Compound & System & Functional & Remark & Thermodynamic threshold (T = 0 K) [eV] \\
\hline
reaction SbH$_2$(NCO)(g) + e⁻ → SbH$_2$⁺(g) + NCO(g) + 2e⁻ & - & CCSD(T)//ωB97X-D3(BJ) & not checked against measurements & 11.79 \\
gas-phase dissociative ionization e⁻ + Ge(NMe2) → Ge + NMe2⁺ + 2 e⁻ & - & CCSD(T)//ωB97X-D3(BJ) & not checked against measurements; an atom's spin-orbit lowering may be too small; a ground state's spin is unsure; the ion is taken intact, though it has a lower isomer & 12.18 \\
process BOI(g) + e⁻ → BI(g) + O⁺(g) + 2e⁻ & - & B2GP-PLYP-D3(BJ)//ωB97X-D3(BJ) & not checked against measurements & 22.24 \\
the gas-phase dissociative ionization e⁻ + SiH(OSiH3) → SiH⁺ + SiH3O + 2 e⁻ & - & CCSD(T)//ωB97X-D3(BJ) & not checked against measurements & 13.25 \\
GaH(NH$_2$)⁻ formation through loss of neutral NH$_2$ in DEA to gaseous GaH(NH$_2$)$_2$ & - & ωB97M-V//ωB97X-D3(BJ) & not checked against measurements & 2.66 \\
gas-phase dissociative electron attachment e⁻ + Si(iPr)F3 → Si(iPr)F2⁻ + F & - & B2GP-PLYP-D3(BJ)//ωB97X-D3(BJ) & not checked against measurements & 5.37 \\
gas-phase DI process InH$_3$(OH$_2$) + e⁻ → H$_2$O + [InH$_3$]⁺ (loosely bound adduct of its fragments) + 2 e⁻ & - & B2GP-PLYP-D3(BJ)//ωB97X-D3(BJ) & not checked against measurements & 9.90 \\
H-loss channel forming CCl$_2$CCl⁻ in DEA to gaseous C$_2$HCl$_3$ & parent molecule: trichloroethylene & B2GP-PLYP-D3(BJ)//ωB97X-D3(BJ) & not checked against measurements & 2.10 \\
H-loss channel forming Zn(SiH$_3$)⁻ in DEA to gaseous ZnH(SiH$_3$) & - & PBE0-D3(BJ)//ωB97X-D3(BJ) & not checked against measurements & 1.82 \\
gas-phase dissociative electron attachment e⁻ + GaMe2(iPr) → GaMe(iPr)⁻ + CH3 & - & r2SCAN-D4//ωB97X-D3(BJ) & not checked against measurements & 1.97 \\
the gas-phase dissociative electron attachment e⁻ + TiF2Cl2 → TiF2Cl + Cl⁻ & - & PBE0-D3(BJ)//ωB97X-D3(BJ) & not checked against measurements & 0.39 \\
gas-phase electron-impact dissociative ionization e + MoHCl$_3$ → MoCl$_3$⁺ + H + 2e & - & CCSD(T)//ωB97X-D3(BJ) & not checked against measurements & 11.38 \\